Crystal; Space group; Case; Functional; Electronic DOS in a window of about ±0.4 eV centered on the Fermi energy [states/eV per atom]
Ba3MgO; Pm-3m; neutral O monovacancy, supercell of 40 atoms; v2-sregTM; 1.056
LaPtGaN; P4/nmm; neutral Pt monovacancy, supercell of 32 atoms; HSE06; 0.262
CuSbSnS4; Imma; -; r²SCAN+SOC; 0.217
Sc2Rh4ZnGa; P4/mmm; neutral Rh-on-Ga antisite, 32-atom cell; HSE06; 0.342
skutterudite BaPt4Ge12; -; Cu incorporated on the Pt sublattice, substitution level 1/8; SOGGA; 0.469
La6BiAs3Te2; P-1; Lu incorporated on the La sublattice (next to 3 As, 2 Bi and 1 Te), substitution level 1/18; HISS; 0.300
La5Al2Sn; I4/mcm; neutral La vacancy (14-fold site), 32-atom cell; BEEF-vdW; 1.192
WRu2Zn; Fm-3m; -; r²SCAN; 0.169
BaZnAlSi2; I-4m2; Co incorporated on the Si sublattice, x_Co = 25%; PBEsol; 0.473
BaNiSnGe2; I4mm; Co incorporated on the Ni sublattice, substitution level 1/5; r²SCAN; 0.414
W4Mo3; C2/m; neutral W vacancy (site 1 of 2), 28-atom cell; r²SCAN+D3(BJ)+SOC; 0.525
Pd6AuIn5; Immm; -; PBEsol; 0.365
PdPt3Au2Zn2; I4mm; -; HSE03+SOC; 0.311
Nb14WRh; Cmmm; neutral He interstitial defect, supercell of 32 atoms; r²SCAN+SOC; 0.928
Pt7In; Fm-3m; Pb incorporated on the In sublattice, substitution level 1/4; WC; 1.037
Ti2VAu; P4/mmm; Ni incorporated on the Au sublattice, substitution level 1/8; PBEsol; 1.156